rutile TiO2, (110) film strained 25% of the way to the lattice of SnO2, space group Imma | r²SCAN+rVV10 (remark: not checked against measurements; its symmetry isn't settled) | mean bond length of Ti: 1.961 Å | shortest bond of Ti: 1.856 Å | effective coordination number of Ti: 5.8 | largest displacement of Ti from its ideal site: 0.14 Å | largest displacement of O from its ideal site: 0.01 Å
half-Heusler MgPdSb | PBEsol + Boltzmann transport with electron-phonon scattering (remark: the same calculation in r2SCAN missed its lab check) | phonon-limited resistivity at 295 K: 9.83 μΩ cm | electron mean free path at 295 K, as ρλ over the phonon-limited resistivity: 11.5 nm
a-SiO2 with an OH site density of 4.1 sites/nm², reaction O-H* + Ru(tmm)(CO)3 → O-Ru(CO)3(tmm·H)* (Ru(tmm)(CO)3 = tricarbonyl(trimethylenemethane)ruthenium) at a full inhibitor layer of 1,2,4-triazole (bound by triazole + OH* → C2H2N3* + H2O; 3.4 per nm²), 1.45 nm² periodic slab model | optB88-vdW//r²SCAN+rVV10 (remark: not checked against measurements; one patch of a glass that a learned potential made; the slab has a lower form) | reaction energy (from the separated reactants to the adsorbed products): 1.40 eV
Al(iPr-amd)(CH3)2 adsorbed on Al-terminated θ-CuAl2(001), iPr-amd: N,N'-diisopropylacetamidinate | detailed balance with unit sticking on optB88-vdW//rev-vdW-DF2 (remark: the same calculation in rev-vdW-DF2 missed its lab check on binding energies) | log10 of the desorption rate constant in s⁻¹ (200 °C): 9.9 | log10 of the desorption rate constant in s⁻¹ (300 °C): 12.0 | log10 of the desorption rate constant in s⁻¹ (400 °C): 13.5
IrCp(CO) adsorbed on Si-terminated IrSi(011) (axes b < a < c) | rev-vdW-DF2 (remark: some starts fell apart, so it may be short-lived) | shortest bond from adsorbate Ir to surface Si: 2.32 Å | shortest bond from adsorbate Ir to surface Ir: 2.78 Å | shortest bond from adsorbate C to surface Ir: 2.21 Å | longest Ir-C bond length within the adsorbate: 2.18 Å | longest C-C bond length within the adsorbate: 1.49 Å | C-O bond length within the adsorbate: 1.16 Å
O2 adsorbed on Al-terminated RuAl(100) precovered with 16.7 O per nm², periodic surface cell of 1.07 square nanometres | rev-vdW-DF2 (remark: the surface itself rearranges; the layer rearranges into a lower form than its reference; it may split as it lands; the layer has a lower arrangement that the search missed) | shortest bond from adsorbate O to surface Al: 1.86 Å | O-O bond length within the adsorbate: 1.55 Å
biaxially strained (−3.0%) clean Si(001)-(2×1), reaction AsH3(g) → AsH2* + H* (dissociative adsorption) at the two atoms of one dimer (bare Si and bare Si), 2.22 nm² simulation cell | HSE06-D3(BJ)//r²SCAN+rVV10 (remark: r2SCAN+rVV10 missed its lab check on barriers) | activation barrier (from the adsorbed state): 0.73 eV | transition-state energy (relative to the separated reactants): -0.52 eV | reverse barrier: 2.04 eV
InGaZnO4 in a low-density amorphous state at 5.24 g/cm³, O atom (bonded to 2 In and 2 Ga; 2.77 Å from the defect) at an O vacancy holding one H (charge -1; as H on metal; the missing O was bonded to 2 Ga and 1 Zn; nearest metals Ga at 2.0 Å, Ga at 2.2 Å, In at 2.6 Å, Zn at 2.6 Å and Ga at 3.3 Å) | HSE06 on r²SCAN geometries (remark: such values missed their lab check; a learned potential made the glass; it may ionize in a larger cell; metals trap two of the electrons, and in HSE06 such forms are almost never as stable as charge +1) | quadrupole coupling C_Q of ¹⁷O: 2.43 MHz